## Co1 Ga1 Ru1 V1 in F-43m, (110) facet, 4.1 Å thick
WC results
remark: doubtful: it includes the strain energy of another functional's geometry
γ_surf: 2.24 J/m2

## Au1 Ge1 In2 Sr1 in I4mm, Na(Sr), sublattice concentration 1/5
PET-OMat-S (machine-learned potential) results
substitution energy: 1.43 eV